{"formula": "K2HfH2F4", "sg": "#38", "xc": "DFT-r2SCAN", "calculated density [g/cm3]": 4.793, "average nearest-neighbor distance [Å]": 2.190, "lattice parameter a [Å]": 3.296, "b [Å]": 11.08, "unit-cell parameter c [Å]": 6.351, "mean H NN distance [Å]": 2.052}
{"formula": "Co6CuPd", "sg": "Pmm2", "xc": "DFT-r2SCAN", "calculated density [g/cm3]": 9.502, "average nearest-neighbor distance [Å]": 2.459, "mean Cu–neighbor distance (12 nearest neighbors) [Å]": 2.564, "mean Pd–neighbor distance (12 nearest neighbors) [Å]": 2.578}